LaPtPdGa2 [P4/nmm], (100) surface, 8.6 Å film by mBEEF → density of states within about 0.2 eV of the Fermi level 0.658 states/eV per atom
MgHfNiCu [F-43m] by LDA → density of states within about 0.2 eV of the Fermi level 0.723 states/eV per atom, mean Fermi velocity 4.299 10⁵ m/s
Ba-Ir-In compound BaIr2In5 [Immm, #71], (100)-oriented surface, 10.9 Å thick film by BEEF-vdW → density of states within about 0.2 eV of the Fermi level 0.563 states/eV per atom
ScRh3 [Pm-3m], (111) surface, 4.5 Å film by PBEsol → density of states within about 0.2 eV of the Fermi level 1.681 states/eV per atom
La-Ga-Al compound La5Ga4Al [P4/mmm, #123] by PBEsol → density of states within about 0.2 eV of the Fermi level 0.602 states/eV per atom
yttrium scandium selenide (Y4ScSe4) [I4/m, #87], (110)-oriented surface, 6.2 Å thick film by r²SCAN → density of states within about 0.2 eV of the Fermi level 0.785 states/eV per atom
Fe-Al compound Fe3Al, thin film exposing the (10-10) face, film thickness ca. 9 Å, Miller–Bravais indices {10-10} in the hexagonal parent, Ni substitution at the outermost Fe positions by HSE06 → density of states within about 0.2 eV of the Fermi level 0.336 states/eV per atom, spin polarisation near the Fermi level -23.27 %, largest spin moment on one atom 3.050 μB
Co-Pt-Ni-Al compound Co2PtNi2Al5 [P4/mmm, #123], (110)-oriented surface, 8.0 Å thick film by optB88-vdW → density of states within about 0.2 eV of the Fermi level 0.548 states/eV per atom
Sr-Ga-Al compound SrGa2Al [Pnma, #62], (001)-oriented surface, 11.4 Å thick film by r2SCAN+SOC (remark: doubtful) → density of states within about 0.2 eV of the Fermi level 0.371 states/eV per atom
Lu-Pt-Sn compound LuPtSn [P-62m, #189], (10-10)-oriented surface, 12.8 Å thick film by HISS → density of states within about 0.2 eV of the Fermi level 0.407 states/eV per atom
Ca-Pt-Al compound CaPtAl [P4/nmm, #129], (100)-oriented surface, 6.3 Å thick film by r²SCAN (remark: doubtful) → density of states within about 0.2 eV of the Fermi level 0.426 states/eV per atom
Sc4Zr5 [I4/mmm] by HSE06 → density of states within about 0.2 eV of the Fermi level 1.021 states/eV per atom
ScHf3C2S2(11-20) slab [P3m1, #156], 6.7 Å thick film by PBEsol → density of states within about 0.2 eV of the Fermi level 0.511 states/eV per atom
LaCoAl [P21/c], (010) surface, 8.8 Å film by SCAN+rVV10 → density of states within about 0.2 eV of the Fermi level 0.654 states/eV per atom
Ir-Rh-Ni-Al compound IrRhNi2Al4 [R-3m, #166], (11-20)-oriented surface, 6.2 Å thick film by vdW-DF2 → density of states within about 0.2 eV of the Fermi level 0.489 states/eV per atom
Co-Ag-Cu compound Co2AgCu [R3m, #160], (11-20)-oriented surface, 7.8 Å thick film by vdW-DF-cx → density of states within about 0.2 eV of the Fermi level 0.805 states/eV per atom, spin polarisation near the Fermi level -54.27 %, largest spin moment on one atom 1.841 μB
SmNi2B2C [I4/mmm], (100) surface, 7.2 Å film by HSE06 → density of states within about 0.2 eV of the Fermi level 0.278 states/eV per atom, spin polarisation near the Fermi level 6.04 %, largest spin moment on one atom 5.687 μB
Au3Ag2CuIn2 [Cm] by HSE06 → density of states within about 0.2 eV of the Fermi level 0.236 states/eV per atom
cobalt hafnium germanide (Co2Hf3Ge4) [C2/m, #12] by r²SCAN → density of states within about 0.2 eV of the Fermi level 0.537 states/eV per atom, shear modulus (Hill average) 74.44 GPa, Young's modulus (Hill average) 192.7 GPa, Poisson's ratio (Hill average) 0.294, longitudinal speed of sound in a polycrystal 4.831 km/s, transverse speed of sound in a polycrystal 2.609 km/s
yttrium palladium silicide (YPd2Si) [Pnma, #62], (100)-oriented surface, 3.6 Å thick film by PBEsol → density of states within about 0.2 eV of the Fermi level 0.719 states/eV per atom
scandium germanide (ScGe2) [Cmcm, #63], (001)-oriented surface, 7.6 Å thick film by r2SCAN+SOC → density of states within about 0.2 eV of the Fermi level 0.498 states/eV per atom
W-Cr compound W3Cr [Fm-3m, #225], (110)-oriented surface, 4.4 Å thick film by r²SCAN (remark: doubtful) → density of states within about 0.2 eV of the Fermi level 0.937 states/eV per atom
BaAuAl2Ge [I4mm], (100) surface, 11.1 Å film by r²SCAN → density of states within about 0.2 eV of the Fermi level 0.385 states/eV per atom
Sc-Rh-Ga compound Sc5RhGa4 [P4/mmm, #123] by r2SCAN-L (remark: doubtful) → density of states within about 0.2 eV of the Fermi level 0.446 states/eV per atom
HgSn3SbAs(001) slab [P21/m, #11], 8.9 Å thick film by HSE06 → density of states within about 0.2 eV of the Fermi level 0.416 states/eV per atom
η-Ti3N2(11-20) slab [R-3m, #166], 8.9 Å thick film by rMS-RPBEl → density of states within about 0.2 eV of the Fermi level 0.552 states/eV per atom
Ta-Al compound Ta3Al, thin film exposing the (010) face, thickness t ≈ 10 Å (ordered-cell indices), Si substitution at the outermost Al sites by r²SCAN → density of states within about 0.2 eV of the Fermi level 0.742 states/eV per atom
VZnGa2, (100) film, about 9 Å thick, with Nb for the outermost V by HSE06 → density of states within about 0.2 eV of the Fermi level 0.379 states/eV per atom, spin polarisation near the Fermi level -30.45 %, largest spin moment on one atom 1.889 μB
Ta-W-Mo compound Ta2WMo8 [C2/m, #12], (001)-oriented surface, 20.5 Å thick film by PBEsol → density of states within about 0.2 eV of the Fermi level 0.692 states/eV per atom
Y2CuTe [Cmcm], (001) surface, 8.7 Å film by HSE06 → density of states within about 0.2 eV of the Fermi level 0.571 states/eV per atom
cesium sodium mercury fluoride (CsNaHgF6) [P312, #149] by r2SCAN-L → density of states within about 0.2 eV of the Fermi level 1.210 states/eV per atom
Y6AuAg5 [P2/m], (001) surface, 7.6 Å film by BEEF-vdW (remark: doubtful) → density of states within about 0.2 eV of the Fermi level 1.104 states/eV per atom